Calculated properties

crystal  system  theory  remark  harmonic wavenumber [cm-1]
silicon (001) (clean, 2x1 reconstruction)  band of the rock of PH2 bonded to Si (one mode per cell) at the reacting site after the step PH3(g) → PH2* + H* (at the two atoms of one dimer (bare Si and bare Si)), 2.4 nm² supercell  rev-vdW-DF2  the product may have lower forms  673